Computed values

YbKFr2F6 (space group Fm-3m) by DFT-HSE06 -> calculated energy gap 6.77 eV
GaMnSe3 (space group Cmc2_1) by r²SCAN+rVV10 -> volume 22.8 A^3/atom
Cu2PtPd (space group P4/mmm) by DFT-r2SCAN -> electric field gradient (EFG) V_zz at palladium nuclei 0.52 ×10²¹ V/m², asymmetry parameter η of the Pd EFG tensor 0.00, Pd quadrupolar coupling magnitude 8.29 MHz, highest-frequency Pd NQR line 2.49 MHz, electric field gradient (EFG) V_zz at copper nuclei -0.04 ×10²¹ V/m², asymmetry parameter η of the Cu EFG tensor 0.00
IrCd2Na3O6 (space group C2/m) by DFT-r2SCAN -> formation energy from the elements -1.38 eV/atom
ZnMn3O13P3 (space group P2_1/m) by r²SCAN+U shifted to the HSE06 gap -> refractive index n (λ → ∞) 1.89, optical permittivity ε_opt 3.56, index of refraction n for 589 nm light 2.02, optical birefringence (λ → ∞) 0.233, optical anisotropy Δn (589 nm) 0.371, direct absorption onset at α = 1 μm⁻¹ 2.57 eV
AgRh2Y6 (space group Immm) by DFT-r2SCAN -> nearest-neighbour Rh–Rh distance 2.64 Å, shortest Y–Rh bond length 2.71 Å, shortest Y–Ag bond length 3.07 Å
Bi2Ba3O7 (space group I4/mmm) by DFT-r2SCAN -> 450 nm reflectance 15 %, 550 nm reflectance 9 %, 633 nm reflectance 4 %, 650 nm reflectance 3 %
La6PTe5 (space group C2/m) by r²SCAN+rVV10 -> elastic stiffness constant C46 23.4 GPa
CaLaAu4Zn2 (space group P4/mmm) by DFT-r2SCAN (remark: elastically unstable) -> elastic stiffness constant C11 52.5 GPa, elastic stiffness constant C12 104 GPa, elastic stiffness constant C13 66.6 GPa, elastic stiffness constant C33 97.7 GPa, elastic stiffness constant C44 -33.4 GPa, elastic stiffness constant C66 10.0 GPa
Al2GaAg5 (space group Pbam) by DFT-r2SCAN -> volume 16.5 A^3/atom
Ga2Rh4FeMn (space group P4/mmm) by DFT-r2SCAN -> electric field gradient (EFG) V_zz at rhodium nuclei 1.05 ×10²¹ V/m², asymmetry parameter η of the Rh EFG tensor 0.99
VMg6H16 (space group Fm-3m) by DFT-HSE06 -> calculated energy gap 0.00 eV
BaPt2CuZn4 (space group R-3m) by DFT-r2SCAN -> imaginary dielectric function ε_2 (interband only) at 0.5 eV 82, imaginary dielectric function ε_2 (interband only) at 0.75 eV 75, imaginary dielectric function ε_2 (interband only) at 1 eV 45, imaginary dielectric function ε_2 (interband only) at 1.25 eV 30, imaginary dielectric function ε_2 (interband only) at 1.5 eV 24, imaginary dielectric function ε_2 (interband only) at 2 eV 13
IrSbXeF12 (space group Cc) by r²SCAN+rVV10 -> average spin moment per Ir atom including induced moments 2 μ_B
InZn3AgS5 (space group P1) by r²SCAN shifted to the HSE06 gap -> refractive index n (λ → ∞) 2.35, optical permittivity ε_opt 5.52, index of refraction n for 589 nm light 2.49, optical birefringence (λ → ∞) 0.015, optical anisotropy Δn (589 nm) 0.014, direct absorption onset at α = 1 μm⁻¹ 2.50 eV; vs expt.: InZn3AgS5 (phase not stated): refractive index 2.46 (at 532 nm, in the basal plane, 298 K)
Pt2Ag3LiO6 (space group C2/m) by DFT-r2SCAN -> electric field gradient (EFG) V_zz at lithium nuclei 0.015 ×10²¹ V/m², asymmetry parameter η of the Li EFG tensor 0.15, Li quadrupolar coupling magnitude 0.014 MHz, highest-frequency Li NQR line 0.007 MHz